Crystal & Case & Theory & Remark & Result \\
\hline
InGaZnO₄ in a low-density amorphous state at 5.53 g/cm³ & O atom (neighbours Ga at 1.84 Å (which has 4 O), In at 2.07 Å (5 O), In at 2.15 Å (5 O)), defect-free, quenched sample 6, 1 eV broadening, energy scale calibrated to ZnO's measured peak & r2SCAN with a full core hole & such values missed their lab check; a learned potential made the glass & energy of the 5th of 5 peaks in the oxygen K-edge X-ray absorption spectrum 547.3 eV \\
a-InGaZnO (In:Ga:Zn = 1:3:2) & O atom (neighbours Ga at 1.87 Å (which has 4 O), Zn at 2.02 Å (5 O), Zn at 2.04 Å (4 O)), defect-free, quenched sample 7, 1 eV broadening, energy scale calibrated to ZnO's measured peak & r2SCAN with a full core hole & such values missed their lab check; a learned potential made the glass & energy of the 5th of 6 peaks in the oxygen K-edge X-ray absorption spectrum 544.3 eV; energy of the 6th of 6 peaks in the oxygen K-edge X-ray absorption spectrum 547.1 eV \\
a-InGaZnO (In:Ga:Zn = 2:3:1) & O atom (neighbours Zn at 1.91 Å (which has 4 O), In at 2.09 Å (5 O), In at 2.11 Å (5 O); 2.46 Å from the defect) at an O vacancy (charge 0; the missing O was bonded to 2 In and 1 Ga; nearest metals Ga at 1.5 Å, In at 1.7 Å, In at 2.5 Å, Ga at 2.8 Å and Zn at 3.1 Å), 1 eV broadening, energy scale calibrated to ZnO's measured peak & LAK with a full core hole on r2SCAN geometries & such values missed their lab check; a learned potential made the glass & energy of the 5th of 5 peaks in the oxygen K-edge X-ray absorption spectrum 547.1 eV \\
non-crystalline In-Zn oxide of metal composition In:Zn = 1:1 & O atom (neighbours Zn at 1.95 Å (which has 4 O), Zn at 1.96 Å (4 O), In at 2.10 Å (3 O), In at 2.51 Å (5 O); 2.86 Å from the defect) at an O vacancy (charge 0; the missing O was bonded to 1 In and 2 Zn; nearest metals In at 1.2 Å, Zn at 1.8 Å, Zn at 1.8 Å, In at 3.4 Å and Zn at 3.5 Å), 1 eV broadening, energy scale calibrated to ZnO's measured peak & r2SCAN with a full core hole & such values missed their lab check; a learned potential made the glass & energy of the 5th of 5 peaks in the oxygen K-edge X-ray absorption spectrum 546.9 eV \\
amorphous In-Ga-Zn oxide (In:Ga:Zn = 2:1:3) & O atom (neighbours In at 2.15 Å (which has 6 O), In at 2.18 Å (6 O), In at 2.22 Å (6 O), In at 2.28 Å (5 O)), defect-free, quenched sample 3, 1 eV broadening, energy scale calibrated to ZnO's measured peak & r2SCAN with half a core hole & such values missed their lab check; a learned potential made the glass & energy of the 5th of 5 peaks in the oxygen K-edge X-ray absorption spectrum 544.1 eV \\
non-crystalline Ga-Zn oxide of metal composition Ga:Zn = 1:5 & O atom (neighbours Zn at 1.91 Å (which has 4 O), Zn at 1.93 Å (4 O), Zn at 1.95 Å (4 O)), defect-free, quenched sample 7, 1 eV broadening, energy scale calibrated to ZnO's measured peak & LAK with a full core hole on r2SCAN geometries & such values missed their lab check; a learned potential made the glass & energy of the 5th of 5 peaks in the oxygen K-edge X-ray absorption spectrum 545.3 eV \\
non-crystalline Ga-Zn oxide of metal composition Ga:Zn = 1:2 & O atom (neighbours Ga at 1.83 Å (which has 4 O), Zn at 1.90 Å (3 O), Zn at 2.01 Å (4 O); 2.82 Å from the defect) at an O vacancy (charge 0; the missing O was bonded to 1 Ga and 3 Zn; nearest metals Zn at 1.5 Å, Ga at 1.7 Å, Zn at 2.0 Å, Zn at 3.1 Å and Zn at 3.2 Å), 1 eV broadening, energy scale calibrated to ZnO's measured peak & r2SCAN with a full core hole & such values missed their lab check; a learned potential made the glass & energy of the 5th of 5 peaks in the oxygen K-edge X-ray absorption spectrum 545.6 eV \\